Computed values

Within DFT-HSE06, Fe6In2SnPb3 in Imm2 (pressurized to 9 GPa) (remark: not the ground state; doubtful: a reported test of magnetic order or of stability may not show what is said of it) is found to have a net spin moment of 1.34 Bohr magnetons per atom. MgPt2 in Fd-3m (with the lattice vectors of MgNi2) was studied in LDA+SOC, where its electronic DOS in a window of about ±0.2 eV centered on the Fermi energy equals 0.535 states/eV per atom. SnGeSi4C4 in Cm (pressurized to 3 GPa) was studied in DFT-HSE06, where its calculated band gap equals 0.00 eV. Within DD-RSH-CAM, carbon disulphide in P42/mnm is found to have a calculated band gap of 5.88 eV. Within DFT-r2SCAN, Ni8Zn in I4/mmm (uniaxial [110] strain of +2%, laterally clamped) is found to have a net spin moment of 0.52 Bohr magnetons per atom. Within SevenNet-l3i5 (machine-learned potential), Sr2BiAsO2Te3 in Cm (remark: without LO-TO splitting) is found to have a top zone-centre optical mode of 628 cm^-1. Within PET-OMAD-S (machine-learned potential), AlAgF6 in R-3 (-2% uniaxial strain parallel to [0001]) is found to have an E_strained − E_unstrained of 0.825 meV atom⁻¹ and an axial stress under uniaxial loading (tensile positive) of -1.165 GPa. Ca4TeSF4 in Cmmm (+1.2% uniaxial strain along [010]) was studied in DFT-r2SCAN, where its distance from Ca to its farthest first-shell neighbor equals 2.334 Å and its ⟨ε_⊥⟩ equals -0.244 %.